Simulation summary

Compound & Symmetry & Theory & Remark & Electron band mass [m₀] \\
\hline
MgPb2N6C6O6 & R-3, No. 148 & r2SCAN meta-GGA & - & 1.14 \\
GaAl3In2P6 & P1, No. 1 & SCAN+rVV10 & - & 0.34 \\
Pb3SnCs4Sb4 & P3m1, No. 156 & r2SCAN meta-GGA & - & 0.20 \\
BiYO4 & C2/c, No. 15 & DFT (PBEsol) & - & 0.31 \\
CaNaRbH4 & I4mm, No. 107 & rev-vdW-DF2 & - & 0.96 \\
ZnRb2H4 & I4/mmm, No. 139 & DFT-LDA & - & 0.32 \\
Zn8Te7S & P3m1 & r2SCAN meta-GGA & - & 0.15 \\
B3N2Sb & R32, No. 155 & r2SCAN+rVV10 & - & 0.89 \\
LiNa3Cs2P2 & Pm, No. 6 & DFT (PBEsol) & - & 0.15 \\
ZnHgCd2Te4 & P3m1, No. 156 & r2SCAN+D3(BJ) & - & 0.06 \\
half-Heusler IrTaGe & - & DFT-LDA & - & 0.27 \\
B7As2Sb5 & R3m & HSE06 hybrid DFT & - & 0.29 \\
InSiS3 & C2/m, No. 12 & SG4 & - & 0.50 \\
Ag3K3P2 & R-3m, No. 166 & DFT-LDA & - & 0.23 \\
Mg6SeSTe4 & C2/m & r2SCAN+rVV10 & doubtful & 0.26 \\
SnZrS4 & P2/m, No. 10 & r2SCAN meta-GGA & doubtful: the gap is so narrow that the bands may be inverted & 0.42 \\
BiTeF & P3m1, No. 156 & vdW-DF-cx & doubtful & 0.21 \\
Mg5SSe4 & I4/mmm, No. 139 & DFT (PBEsol) & doubtful & 0.30 \\
LiGa3As2Te2 & P-4m2 & r2SCAN meta-GGA & doubtful & 0.11 \\
Ba3SiO5 & P-43m & AM05 & - & 0.41 \\
AgK2CsO2 & I4/mmm, No. 139 & PBEsol+D3 & - & 0.85 \\
CsIrTe2 & R-3m & MGGAC & - & 0.32 \\
Al2SeS & P2/m & r2SCAN meta-GGA & - & 0.48 \\
TlSb2O4Br & P4/mmm, No. 123 & DFT (PBEsol) & - & 0.24 \\
CsCdTlF4 & I4mm & r2SCAN meta-GGA & - & 0.59 \\
Li8Po3Te & Pm-3m, No. 221 & DFT (PBEsol) & - & 0.34 \\
H5NI2 & Imm2, No. 44 & DFT-LDA & - & 0.29 \\
Bi2NbTaO10 & Amm2, No. 38 & N12 & - & 0.97 \\
Y2ScInN4 & Pmmm & DFT (PBEsol) & - & 0.21 \\
Zn3SeTe2 & P3m1, No. 156 & HSE06 hybrid DFT & - & 0.14 \\
InLiSeTe & R3m, No. 160 & DFT (PBEsol) & - & 0.12 \\
SnGe3Si6 & R3m, No. 160 & HSE06 hybrid DFT & - & 0.27 \\